compound; space group; system; functional; result
Cu3NiCo; Cm, monoclinic; [001]–[010] shear strain: +1.8%; MACE-MPA-0 (machine-learned potential); "strain energy per atom 1.107 meV per atom; shear component of the stress tensor 1.692 GPa"
Ga4In3SbAs6; Cm, monoclinic; -2% (001) biaxial strain; GGA-PBEsol; "strain energy per atom 8.639 meV per atom; average in-plane stress (tensile positive) -2.610 GPa"